Calculated properties

HSE predicts that Ni_i migration in θ-Al2O3 (q = 0) (remark: this method missed its lab check) has a migration barrier (along [0 1 0]) of 0.49 eV.
r²SCAN predicts that N_i migration in rock-salt MgO (q = +1, unpaired electrons: 2) (remark: this method missed its lab check) has a migration barrier (in all three dimensions) of 2.39 eV.
RPA+ on r2SCAN's orbitals predicts that Cu_i migration in bulk 2H-MoS2 (q = +1) (remark: this method missed its lab check) has a migration barrier (within the (0 0 1) plane) of 0.36 eV.
r²SCAN predicts that C_i migration in zinc-blende ZnTe (F-43m, no. 216) (q = -2) has a migration barrier (in all three dimensions) of 0.91 eV.
r2SCAN on a learned potential's paths predicts that V_Ti migration in α-Ti (P63/mmc, no. 194) (path: the easiest) has a migration barrier of 0.59 eV.
HSE gives K_i migration in zinc-blende BAs (F-43m, no. 216) (q = +1) a migration barrier (in all three dimensions) of 1.36 eV.
CCSD(T) embedded in RPA+ gives Ag_i migration in rutile GeO2 (q = +1) (remark: this method missed its lab check) a migration barrier (along [0 0 1]) of 0.19 eV.
r²SCAN predicts that Br migration by the interstitial mechanism in SiGe (ordered zinc-blende, charge -1) (remark: not checked against measurements) has a migration barrier (in all three dimensions) of 1.33 eV.
r2SCAN on a learned potential's paths gives V_Cu migration in Ba2CuZnO2Se2 (P3m1, no. 156) (path: the easiest) a migration barrier of 0.89 eV.
CCSD(T) embedded in RPA+ gives Fe migration by the interstitial mechanism in ZrSiO4 (zircon-type, charge +3, unpaired electrons: 5) (remark: this method missed its lab check) a migration barrier (along [0 0 1]) of 0.43 eV.
r2SCAN on a learned potential's paths gives V_Zn migration in ordered inverse spinel Zn2TiO4 (ion charge: 2, path: the easiest) a migration barrier of 0.18 eV.
r²SCAN gives Na_i migration in diamond-cubic Ge (Fd-3m, no. 227) (q = +1) a migration barrier (in all three dimensions) of 0.97 eV.
r²SCAN predicts that vacancy-mediated Ru diffusion on the Al sublattice in fcc Al (Fm-3m, no. 225) has a migration barrier (in all three dimensions) of 2.09 eV, a top of the highest hop in which the guest moves of 2.09 eV, an activation energy of diffusion of 2.85 eV, a vacancy formation energy of 0.79 eV and a solute-vacancy binding energy (positive if they attract) of 0.03 eV.
HSE predicts that Se migration by the vacancy mechanism in SiC (F-43m) (3C, on Si's site, paired with a vacancy of Si, charge 0, unpaired electrons: 2) (remark: In r2SCAN the search met a form with two or more host atoms on other elements' sites, 1.6 eV under the path's top) has a migration barrier (in all three dimensions) of 5.40 eV and a top of the highest hop in which the guest moves of 0.66 eV.
HSE predicts that Ti_i migration in bixbyite Y2O3 (q = +4) (remark: r2SCAN's barrier changed by -0.51 eV from the smaller supercell to the larger, so it may not be converged in the cell's size; r2SCAN's value in the smaller cell, where this and the later corrections are taken, differs from the larger cell's by 0.52 eV; this method missed its lab check) has a migration barrier (in all three dimensions) of 1.85 eV.
HSE gives S migration by the vacancy mechanism in La2O3 (P-3m1) (hexagonal, on O's site, paired with a vacancy of O, charge +2) a migration barrier (within the (0 0 1) plane) of 1.47 eV.
RPA+ on r2SCAN's orbitals predicts that Li_i migration in orthorhombic Si2N2O (q = +1) (remark: this method missed its lab check) has a migration barrier (along [0 0 1]) of 0.19 eV.
r²SCAN predicts that Al_i migration in zinc-blende BN (q = +1) (remark: At the highest saddle the closed shell isn't the lowest electronic state; this method missed its lab check) has a migration barrier (in all three dimensions) of 4.08 eV.
RPA+ on r2SCAN's orbitals gives Ca_i migration in monoclinic ZrO2 (q = +2) (remark: this method missed its lab check) a migration barrier (within the (-1 0 2) plane) of 2.25 eV.
r²SCAN gives Sb_i migration in fluorite-type CaF2 (Fm-3m, no. 225) (q = -1) (remark: The lowest form's or the saddle's largest moves, in the smaller cell and then in HSE06, add up to over 0.8 Å, so HSE06's value is less sure) a migration barrier (in all three dimensions) of 0.36 eV.
HSE predicts that vacancy-mediated Sn diffusion on the Si sublattice in diamond-cubic Si (q = -1, unpaired electrons: 1) (remark: this method missed its lab check) has a migration barrier (in all three dimensions) of 1.54 eV.
CCSD(T) embedded in RPA+ predicts that Sn migration by the vacancy mechanism in InP (zinc-blende, on In's site, paired with a vacancy of In, charge -2) (remark: The region's orbitals weren't clearly set apart from the rest in both structures, so the two regions may not be alike; this method missed its lab check) has a migration barrier (in all three dimensions) of 1.97 eV.
r²SCAN gives vacancy-mediated C diffusion on the O sublattice in monoclinic HfO2 (q = 0) (remark: this method missed its lab check) a migration barrier (along [0 1 0]) of 2.71 eV.
r2SCAN on a learned potential's paths predicts that V_B migration in B27 FeB (path: the easiest) has a migration barrier of 0.73 eV.